Calculated properties

[transition-state theory on rev-vdW-DF2//r2SCAN+rVV10] α-cristobalite SiO2(101) surface with 4.9 single silanol groups/nm², reaction O-H* + Si3H8 → O-SiH2(SiH3)* + SiH4 (first ligand exchange), simulation box cross-sectional area: 1.63 nm2 (remark: r2SCAN+rVV10 missed its lab check on barriers): log_10 r for barrier crossing from the gas phase (r in s⁻¹ per unoccupied site, p = 1 Torr, T = 100 °C) = -16.8, log_10 r for barrier crossing from the gas phase (r in s⁻¹ per unoccupied site, p = 1 Torr, T = 200 °C) = -13.2, log_10 r for barrier crossing from the gas phase (r in s⁻¹ per unoccupied site, p = 1 Torr, T = 300 °C) = -10.8, log_10 r for barrier crossing from the gas phase (r in s⁻¹ per unoccupied site, p = 1 Torr, T = 400 °C) = -9.1, base-10 logarithm of the forward reaction rate constant (s⁻¹) from the adsorbed complex at 100 °C = -11.0, base-10 logarithm of the forward reaction rate constant (s⁻¹) from the adsorbed complex at 200 °C = -6.3